Simulation summary

r2SCAN + Boltzmann transport predicts that hexagonal PtPb (remark: this method missed its lab check) has a ρa(673 K), phonon-limited of 28.7 μΩ·cm, an electrical resistivity due to phonon scattering at 673 K, current along c of 59.6 μΩ·cm and an average electrical resistivity over crystal directions at 673 K, phonon scattering only of 34.7 μΩ·cm. PBEsol (partly with r2SCAN force constants) + T-matrix and Boltzmann transport gives Mg replacing Ga (MgGa) in beta-gallia (octahedrally coordinated Ga site, q = -1, defect density 1e20 cm⁻³, without phonon-carrier scattering, orientation-averaged) (remark: the same calculation in r2SCAN missed its lab check on dopants that give free carriers; the defect's scattering is probably a little low) a κL (300 K, defect IFC perturbation only) of 16.6 W/m-K. PBE0-D3(BJ)//ωB97X-D3(BJ) gives the gas-phase dissociative electron attachment e⁻ + InCl2(NEtMe) → InCl(NEtMe)⁻ + Cl (remark: not checked against measurements) a thermochemical threshold at 0 K of 1.22 eV. ωB97M-V/SMD//B3LYP-D4 gives H3PO4-mediated Ga–P bond scission in the GaP model cluster GaCl2(H2O)-PH2 in water (3 additional explicit water molecules, 1 M etchant, pathway in which the metal first binds the incoming group) (remark: this method missed its lab check; the metal has fewer neighbors than in many solids, so may react far more easily than its film; the metal may hold too few waters; ωB97M-V's barriers on metals are below measured ones) a ΔG‡ component at 25 °C from the electronic energy in vacuum of 101.9 kJ/mol, a continuum solvation term of the activation Gibbs energy ΔG‡ at 25 °C of -46.2 kJ/mol, a ZPE contribution to ΔG‡ at 25 °C of -7.2 kJ/mol, a thermal enthalpy contribution to ΔG‡ at 25 °C of -1.9 kJ/mol and an entropic component of the activation free energy (−TΔS, 25 °C) of 3.2 kJ/mol. r2SCAN gives Co replacing Hf (CoHf) in monoclinic hafnium dioxide (net magnetization 3 μB (q = +2), 2 μB (q = +1), metastable geometry for q = +2) (remark: the same atoms are lower as another defect; the spin is unsure; one charge would lose its carrier to a band; such energies were too low in their lab check) a vertical emission energy for radiative electron capture at charge state +2 of 4.14 eV. r2SCAN-D4//ωB97X-D3(BJ) gives the gas-phase dissociative ionization e⁻ + In(vinyl) → In + C2H3⁺ + 2 e⁻ (remark: not checked against measurements) a thermochemical threshold at 0 K of 11.14 eV. HSE06 gives an O vacancy with added F near the interface of amorphous SiO2 on amorphous InGaZnO4 (1.3 Å into the amorphous InGaZnO4 from interface 1) (remark: one site in one model; not checked against measurements) an E_bind of F (isolated-atom reference, positive = stable against loss of the atom), same charge +1 with and without the atom of 5.91 eV. optB88-vdW//rev-vdW-DF2 predicts that the reaction SiH3N(CH3)2* → SiH2N(CH3)2* + H* on Si/Ti-terminated C54-TiSi2(131) (axes a < b < c) (remark: the same calculation in rev-vdW-DF2 missed its lab check) has an ETS − EIS, with the adsorbed reactant as initial state of 0.01 eV and a transition-state energy referenced to the vapour-phase reactant of -1.77 eV. B2GP-PLYP-D3(BJ)//ωB97X-D3(BJ) predicts that the gas-phase dissociative electron attachment e⁻ + Si(iPr)Cl2 → Si(iPr)Cl + Cl⁻ (remark: not checked against measurements) has a thermochemical threshold at 0 K of -0.08 eV. LAK on r2SCAN geometries predicts that an H atom (neighbours In at 1.87 Å (which has 5 O), In at 1.92 Å (5 O); nearest O at 2.31 and 2.58 Å) at an O vacancy holding one H (charge 0; as H on metal; the missing O was bonded to 4 In; nearest metals In at 1.9 Å, In at 2.0 Å, In at 2.4 Å, In at 3.8 Å and In at 3.8 Å) in a-In-Ga-O (cation ratio In:Ga = 3:1) (remark: a learned potential made the glass; it may ionize in a larger cell; this form is never the stable one in HSE06) has a s contribution to the local spin moment in the PAW sphere of 0.005 electrons. RPBE//r2SCAN+rVV10 gives the reaction N-H* + Ti(NMe2)4 → N-Ti(NMe2)3* + HNMe2 (first ligand exchange) on β-Si3N4(0001) substrate with reactive-site densities of 6.0 NH2/nm² and 6.0 NH/nm² (surface cell area 1.50 nm²) (remark: r2SCAN+rVV10 missed its lab check on barriers) an activation barrier relative to the adsorbed state of 1.85 eV, a ΔE‡ measured from the infinitely separated reactants of 2.44 eV and a reverse barrier from the adsorbed products of 0.23 eV. HSE06 ΔSCF on r2SCAN geometries predicts that an In atom (neighbours O at 2.14, 2.16, 2.20, 2.25 and 2.45 Å; H at 1.80 Å; nearest metal Ga at 3.10 Å; 1.8 Å from the defect) at an O vacancy holding one H (charge -1; as H on metal; the missing O was bonded to 2 In and 1 Zn; nearest metals In at 2.0 Å, In at 2.1 Å, Zn at 2.7 Å, Zn at 3.5 Å and In at 3.6 Å) in low-density a-InGaZnO4 (ρ = 5.53 g/cm³) (remark: not checked against measurements; a learned potential made the glass; it may ionize in a larger cell; metals trap two of the electrons, and in HSE06 such forms are almost never as stable as charge +1; without the cell's charged background, about 0.2 eV higher per unit of positive charge) has an In 3d binding energy relative to the average for indium in the defect-free film of 0.10 eV. r2SCAN gives oxygen vacancy in amorphous indium–gallium–zinc oxide (In:Ga:Zn atomic ratio 2:1:3) (Fermi level at the conduction band edge, relative to ½O2) (remark: a learned potential made the glass; not checked against measurements) an inter-sample standard deviation of the lowest formation energy plus the long-range migration barrier, charge state +2 of 0.26 eV. HISS predicts that a-In-Zn-O (In:Zn = 1:2) containing an O_i defect (at a site where it rests at charge 0 as a peroxide ion, with O bonded to Zn at 1.97 Å, In at 2.09 Å, and O bonded to Zn at 2.06 Å, Zn at 2.12 Å, Zn at 2.18 Å) (remark: a learned potential made the glass; not checked against measurements, and a related check on crystals missed; one site in one model) has a transition level ε(−2/0) measured down from the CBM of 0.81 eV and a transition level ε(−2/0) measured from the VBM of 2.09 eV. rev-vdW-DF2//r2SCAN+rVV10 gives the reaction GeH4(g) → GeH3* + H* (dissociative adsorption) at the two atoms of one dimer (bare Ge and bare Ge) on clean 2×1-reconstructed Si(001) with two top layers of Ge (surface cell area 2.36 nm²) (remark: not checked against measurements) an energy of adsorption before reaction, with negative values for bound states of -0.30 eV and a reaction energy ΔE, separated reactants → product of -1.31 eV. PBE0-D3(BJ)//ωB97X-D3(BJ) gives the gas-phase dissociative electron attachment e⁻ + Ge(NHMe)(NEtMe) → Ge(NEtMe)⁻ + NHMe (remark: not checked against measurements; a ground state's spin is unsure) a thermochemical threshold at 0 K of 2.77 eV. optB88-vdW//r2SCAN+rVV10 gives the reaction HfCp2Me2 → Hf(C5H5)2Me* + Me* (HfCp2Me2 = bis(cyclopentadienyl)dimethylhafnium) on amorphous Ta2O5 film surface with an areal OH density of 4.7/nm² (1.27 nm² surface unit cell) (remark: r2SCAN+rVV10 missed its lab check on barriers; one patch of a glass that a learned potential made; the slab has a lower form) an activation energy from the adsorbed state of 0.81 eV and a transition-state level, with the zero of energy at the separated reactants of -0.68 eV. r2SCAN gives AlN (wurtzite), Y content 8.33% of cation sites ((0001) film, in-plane biaxial strain -1%, a single quasi-random Al44Y4N48 configuration) (remark: the same calculation in r2SCAN+rVV10 missed its lab check) an ε∞ (E ⊥ c) of 4.43 and an ε∞ (E ∥ c) of 4.61. ωB97M-V/SMD//B3LYP-D4 with no outer waters predicts that aqueous [Co(C4H4O6)(H2O)3] (octahedral, quartet, ligand bound by 1 alcohol OH and 2 carboxyl O, protonated at alcohol O and coordinated alcohol O; ligand, in any protonation state: L-tartrate) has an IAO charge on Co of 1.41 e, an intrinsic atomic orbital charge on the L-tartrate ligand of -1.67 e, an average net charge per water ligand from IAO population analysis of 0.09 e, an IAO partial charge of the most positively charged hydrogen atom of 0.436 e and a spin population at the Co center of 2.79. r2SCAN+rVV10 predicts that a free-standing (100) film of 6 cation layers cut from non-polar orthorhombic (Pbcn) Hf0.5Zr0.5O2 (indexed on a 4.9 × 5.7 × 5.2 Å cell, Hf and Zr in alternate planes, at +1.5% biaxial strain, bare) (remark: not checked against measurements; the k-mesh can miss a band edge) has a two-surface average ionization energy (IE) of 7.69 eV, a mean electron affinity of the two faces of 3.01 eV and a theoretical VBM–CBM gap (counting any surface states) of 4.67 eV. binary-encounter-Bethe (BEB) theory on Hartree-Fock orbitals with an ωB97M-V threshold gives gaseous GeCpMe3 (name: (cyclopentadienyl)trimethylgermane) (remark: not checked against measurements) a total ionization cross section at an incident electron energy of 70 eV of 23.2 Å², a total ionization cross section at an incident electron energy of 100 eV of 22.3 Å², a total ionization cross section at an incident electron energy of 200 eV of 17.4 Å², a total ionization cross section at an incident electron energy of 500 eV of 10.1 Å² and a total ionization cross section at an incident electron energy of 1000 eV of 6.08 Å². ωB97M-V//ωB97X-D3(BJ) predicts that the gas-phase ion-pair formation e⁻ + Cu(hfac)(vtms) → Cu(hfac)⁻ + SiMe3(vinyl)⁺ + e⁻ (hfac: hexafluoroacetylacetonato, vtms: vinyltrimethylsilane) (remark: not checked against measurements) has a thermochemical threshold at 0 K of 9.34 eV. scalar-relativistic r2SCAN gives an isolated neutral Ni–As atom pair (lowest electronic state found, positive when As carries the partial positive charge) a dipole moment μ at an interatomic distance of 0.6 Å of 2.02 D, a dipole moment μ at an interatomic distance of 0.7 Å of 0.68 D, a dipole moment μ at an interatomic distance of 0.8 Å of -0.27 D, a dipole moment μ at an interatomic distance of 0.9 Å of -0.82 D, a dipole moment μ at an interatomic distance of 1 Å of 1.12 D and a dipole moment μ at an interatomic distance of 1.1 Å of 0.58 D. PBEsol + defect scattering theory predicts that substitutional As (AsNb) in columbium (Nb) (Im-3m) has a specific residual resistivity (dilute limit) of 5.04 μΩ cm per at.%.